intermetallic Sc7Zr2 (space group P-31m) by r²SCAN → largest on-site spin moment (sphere-integrated) 0.09 μ_B
yttrium silver neptunium sulfide (Y2Ag2NpS6) (space group C2/m) by r²SCAN → largest on-site spin moment (sphere-integrated) 2.94 μ_B
Mn4(C2O4)(PO4)2·2H2O (space group P21/c) by r2SCAN+U+rVV10 → largest on-site spin moment (sphere-integrated) 4.22 μ_B, ΔE (lowest non-altermagnetic order minus lowest altermagnetic order) -1.5 meV per magnetic atom
CuFe2(AsO4)2(OH)2 (space group P-1) by r2SCAN+U → largest on-site spin moment (sphere-integrated) 3.96 μ_B
intermetallic FeIr3Zn2 (space group Cmmm) by r²SCAN → largest on-site spin moment (sphere-integrated) 3.37 μ_B
rubidium lithium copper fluoride (Rb4LiCu3F12) (space group I4/mmm) by r²SCAN → largest on-site spin moment (sphere-integrated) 1.07 μ_B
copper zinc palladium oxide (CuZnPdO4) (space group Imma) by r2SCAN+U → largest on-site spin moment (sphere-integrated) 0.70 μ_B, ΔE (lowest non-altermagnetic order minus lowest altermagnetic order) -11 meV per magnetic atom
yttrium manganese carbide (YMn2C2) (space group Fddd) by r²SCAN → largest on-site spin moment (sphere-integrated) 1.88 μ_B, ΔE (lowest non-altermagnetic order minus lowest altermagnetic order) -114 meV per magnetic atom
chromium tin fluoride (CrSnF4) (space group C2/c) by r2SCAN+U → largest on-site spin moment (sphere-integrated) 3.12 μ_B, ΔE (lowest non-altermagnetic order minus lowest altermagnetic order) -3.5 meV per magnetic atom
aluminum chromium selenide (AlCrSe3) (space group P21/m) by r2SCAN+rVV10 → largest on-site spin moment (sphere-integrated) 2.92 μ_B
K2ReBr2Cl4 (space group C2/m) by r2SCAN+rVV10 → largest on-site spin moment (sphere-integrated) 1.82 μ_B
tavorite-type Fe(SO4)(OH) by r2SCAN+U → largest on-site spin moment (sphere-integrated) 4.03 μ_B, ΔE (lowest non-altermagnetic order minus lowest altermagnetic order) -1.9 meV per magnetic atom [measured: Fe(SO4)(OH) (Pnma): ordered moment = 4.55 μB (for Fe, 4.2 K, neutron powder diffraction)]